Simulation summary

interfacial Ga in Mo(110)/bcc Ta(110) matched in a coincidence cell, one solute atom per 0.63 nm², matched at 9:8 surface cells, rotated by 19.5°, Ta strained by 1.1% and 1.1%
functional: DFT (r2SCAN)
remark: not checked against measurements; an idealized interface, with no sites tried inside the Ta; an atom of the conductor has entered the other material
surface segregation energy of the solute at the Ta fracture surface relative to a substitutional site in bulk Mo (negative = favorable): -1.53 eV

Co at the Mo(110)/TaN(0001) coincidence interface with N-terminated WC-type TaN, one solute atom per 1.05 nm², matched at 15:14 surface cells, rotated by 0.4°, TaN strained by 1.4% and -0.7%
functional: DFT (r2SCAN)
remark: not checked against measurements; an idealized interface, with no sites tried inside the TaN; the fracture surfaces are metastable
fracture-surface segregation energy of a solute from a substitutional site in bulk Mo to the TaN fracture surface, negative if bound: -0.88 eV

Pd at the Mo(110)/β-Si₃N₄(0001) coincidence interface, one solute atom per 1.05 nm², matched at 15:2 surface cells, rotated by 19.5°, Si3N4 strained by 3.6% and 1.5%
functional: DFT (r2SCAN)
remark: not checked against measurements; an idealized interface, with no sites tried inside the Si3N4; the fracture surfaces are metastable; the parted face has a broken bond, near which the guest sits; includes a transfer of charge that parted faces wouldn't have
fracture-surface segregation energy of a solute from a substitutional site in bulk Mo to the Si₃N₄ fracture surface, negative if bound: -1.35 eV

Ag at the Σ11 (113)[11̄0] symmetric tilt grain boundary in bcc Mo, one solute atom per 0.99 nm²
functional: DFT (r2SCAN)
remark: not checked against measurements
solute energy at the fracture surface, left in place after cleavage, relative to substitutional solution in bulk Mo (negative = segregates): -2.23 eV

tin segregated at the Mo(110)∥Si-terminated 3C-SiC(111) coincidence interface, one solute atom per 0.84 nm², matched at 6:5 surface cells, rotated by 19.5°, SiC strained by 2.3% and 0.2%
functional: DFT (r2SCAN)
remark: not checked against measurements; an idealized interface, with no sites tried inside the SiC; includes a transfer of charge that parted faces wouldn't have
fracture-surface segregation energy of a solute from a substitutional site in bulk Mo to the SiC fracture surface, negative if bound: -2.04 eV

Ge segregant at the Ti-terminated Mo(110)/TiN(111) coincidence interface, one solute atom per 0.98 nm², matched at 14:13 surface cells, rotated by 0.8°, TiN strained by 0.2% and -2.7%
functional: DFT (r2SCAN)
remark: not checked against measurements; an idealized interface, with no sites tried inside the TiN
solute segregation energy to the free Mo fracture surface relative to a substitutional site in bulk Mo (negative if bound): -1.65 eV